Simulation summary

Q: What does r2SCAN give for Zn9In3Ga2 (#71)?
A: The EFG tensor eigenvalue V_zz for Ga is 1.37 ×10²¹ V/m², the Ga quadrupolar asymmetry parameter η_Q is 0.37, the magnitude of e²qQ/h at the Ga site is 5.68 MHz and the Ga NQR frequency ν_NQR (highest line) is 2.90 MHz.

Task: estimate the r²SCAN+rVV10 result for AgMnTe2 (#72).
Answer: EFG tensor eigenvalue V_zz for Ag 1.62 ×10²¹ V/m², Ag quadrupolar asymmetry parameter η_Q 0.76, EFG tensor eigenvalue V_zz for Mn 0.72 ×10²¹ V/m², Mn quadrupolar asymmetry parameter η_Q 0.17, magnitude of e²qQ/h at the Mn site 5.72 MHz and Mn NQR frequency ν_NQR (highest line) 1.71 MHz

Q: What does r2SCAN give for V4GeC2Sb (#187)?
A: The EFG tensor eigenvalue V_zz for Sb is -25.4 ×10²¹ V/m², the Sb quadrupolar asymmetry parameter η_Q is 0.00, the magnitude of e²qQ/h at the Sb site is 333 MHz and the Sb NQR frequency ν_NQR (highest line) is 100 MHz.

Task: estimate the r²SCAN+U result for Cs2CeCu3F12 (#166).
Answer: EFG tensor eigenvalue V_zz for Cs -0.88 ×10²¹ V/m², Cs quadrupolar asymmetry parameter η_Q 0.32, magnitude of e²qQ/h at the Cs site 0.073 MHz, Cs NQR frequency ν_NQR (highest line) 0.015 MHz, EFG tensor eigenvalue V_zz for Cu -22.9 ×10²¹ V/m² and Cu quadrupolar asymmetry parameter η_Q 0.13

Task: estimate the r²SCAN+U+rVV10 result for RbTl2TiI6 (#1).
Answer: EFG tensor eigenvalue V_zz for Rb 1.64 ×10²¹ V/m², Rb quadrupolar asymmetry parameter η_Q 0.17, magnitude of e²qQ/h at the Rb site 5.31 MHz, Rb NQR frequency ν_NQR (highest line) 2.67 MHz, EFG tensor eigenvalue V_zz for Ti 8.12 ×10²¹ V/m² and Ti quadrupolar asymmetry parameter η_Q 0.07

Task: estimate the r2SCAN result for Sc3CoIr2Sn3 (#189).
Answer: EFG tensor eigenvalue V_zz for Sc 3.28 ×10²¹ V/m², Sc quadrupolar asymmetry parameter η_Q 0.51, magnitude of e²qQ/h at the Sc site 17.4 MHz, Sc NQR frequency ν_NQR (highest line) 3.63 MHz, EFG tensor eigenvalue V_zz for Co 13.3 ×10²¹ V/m² and Co quadrupolar asymmetry parameter η_Q 0.01

Task: estimate the r2SCAN result for K3Na2ZnF9 (P-3m1).
Answer: EFG tensor eigenvalue V_zz for Na -0.39 ×10²¹ V/m², Na quadrupolar asymmetry parameter η_Q 0.00, magnitude of e²qQ/h at the Na site 0.990 MHz, Na NQR frequency ν_NQR (highest line) 0.495 MHz and EFG tensor eigenvalue V_zz for Zn 0.03 ×10²¹ V/m²

Q: What does r²SCAN+rVV10 give for antimony(III) selenide (#43)?
A: The EFG tensor eigenvalue V_zz for Sb is -10.3 ×10²¹ V/m², the Sb quadrupolar asymmetry parameter η_Q is 0.11, the magnitude of e²qQ/h at the Sb site is 135 MHz and the Sb NQR frequency ν_NQR (highest line) is 40.5 MHz.

Task: estimate the r²SCAN+U result for La3MoO6 (R-3).
Answer: EFG tensor eigenvalue V_zz for La -10.8 ×10²¹ V/m², La quadrupolar asymmetry parameter η_Q 0.53, magnitude of e²qQ/h at the La site 53.7 MHz and La NQR frequency ν_NQR (highest line) 11.2 MHz

Q: What does r²SCAN+rVV10 give for VWSb (#139)?
A: The EFG tensor eigenvalue V_zz for Sb is -13.9 ×10²¹ V/m², the Sb quadrupolar asymmetry parameter η_Q is 0.00, the magnitude of e²qQ/h at the Sb site is 183 MHz and the Sb NQR frequency ν_NQR (highest line) is 54.8 MHz.

Task: estimate the r²SCAN+U result for CaFeF6 (#2).
Answer: EFG tensor eigenvalue V_zz for Ca 3.35 ×10²¹ V/m², Ca quadrupolar asymmetry parameter η_Q 0.57, magnitude of e²qQ/h at the Ca site 3.31 MHz, Ca NQR frequency ν_NQR (highest line) 0.685 MHz, EFG tensor eigenvalue V_zz for Fe 8.35 ×10²¹ V/m² and Fe quadrupolar asymmetry parameter η_Q 0.58

Q: What does r2SCAN give for Ni2RuInC (#123)?
A: The EFG tensor eigenvalue V_zz for Ni is -3.19 ×10²¹ V/m², the Ni quadrupolar asymmetry parameter η_Q is 0.39, the magnitude of e²qQ/h at the Ni site is 12.5 MHz, the Ni NQR frequency ν_NQR (highest line) is 6.40 MHz, the EFG tensor eigenvalue V_zz for Ru is -7.13 ×10²¹ V/m² and the Ru quadrupolar asymmetry parameter η_Q is 0.00.